Calculated properties

Task: estimate the detailed balance with unit sticking on optB88-vdW//rev-vdW-DF2 result for the SiCl2I2–NiSi(010) adsorption system (nickel/silicon surface termination, Miller indices in the b < a < c setting) (remark: the same calculation in rev-vdW-DF2 missed its lab check on binding energies).
Answer: lg(k_des/s⁻¹) at T = 200 °C 7.9, lg(k_des/s⁻¹) at T = 300 °C 9.3 and lg(k_des/s⁻¹) at T = 400 °C 10.3

Q: What does r2SCAN+rVV10 give for an antipolar Pbca ZrO2 (001) slab in vacuum (6 cation layers) (indices based on a 10.1 × 5.3 × 5.1 Å unit cell, no adsorbates, 2 Al_Zr + 1 V_O per 53 Å² cell, dopants at the slab center) (remark: not checked against measurements; the doped film is only metastable)?
A: The mean change on doping in the bond vectors of cation layer 1, counted from the surface, mean of both faces is 0.22 Å, the mean change on doping in the bond vectors of cation layer 2, counted from the surface, mean of both faces is 0.34 Å and the mean change on doping in the bond vectors of cation layer 3, counted from the surface, mean of both faces is 0.50 Å.

Q: What does LC-ωPBE give for a near-interface dangling-bond defect on a Si atom bonded to three O atoms, in SiO2 on (001) silicon (model 4) (3.3 Å into the amorphous SiO2 from interface 1, total charge 0, reaction: Si• + HF → Si-F + H) (remark: one path at one site in one model; the released atom ends up bonded, not free; the reactants have a lower arrangement; not checked against measurements)?
A: The initial-state energy relative to the isolated neutral dangling bond and gas-phase HF is 0.10 eV.

Task: estimate the HSE06-D3(BJ)//r2SCAN+rVV10 result for the reaction O-H* + O-Al(NMe2)2* → (O)2Al(NMe2)* + HNMe2 (later ligand exchange; following O-H* + Al(NMe2)3 → O-Al(NMe2)2* + HNMe2; the grafted Al is bonded to one O and one OH of the surface) on hydroxylated α-Al2O3(0001) (15.3 bridging OH nm⁻²) (lateral cell size 1.37 nm²).
Answer: calculated thin-slab E_g including surface states prior to reaction 4.31 eV, energy of the slab's highest occupied state with respect to vacuum prior to reaction -5.13 eV, slab LUMO energy relative to vacuum before the reaction step -0.82 eV, calculated band gap of the thin slab at the transition state (surface states included) 4.35 eV, calculated band gap of the thin slab after the reaction step (surface states included, any gas-phase product removed) 4.37 eV and slab HOMO energy vs. vacuum after reaction (any gas-phase product removed) -5.29 eV